Calculations on a neutral Se-on-Te antisite (site 1 of 2) in trigonal WMoSSe2Te (P3m1, #156) (48-atom supercell, elemental reference states) with LDA (remark: doubtful: it includes the strain energy of another functional's geometry) yield an energy of formation of -0.99 eV.